Computed values

- gaseous GaMe(NHMe)⁻, anion of: methyl(methylamido)gallium: ωB97M-V//ωB97X-D3(BJ) ground-state spin multiplicity 1